formula; method; shortest bond from adsorbate Ti to surface Si [Å]; shortest bond from adsorbate Ti to surface Ti [Å]; shortest bond from adsorbate C to surface Si [Å]; shortest bond from adsorbate N to surface Si [Å]; longest Ti-N bond length within the adsorbate [Å]; longest C-N bond length within the adsorbate [Å]
Ti(CH3NCH2)(N(CH3)2)3 adsorbed on Si-terminated C49-TiSi2(021) (axes a < c < b); rev-vdW-DF2; 3.08; 3.19; 1.94; 1.84; 2.33; 1.49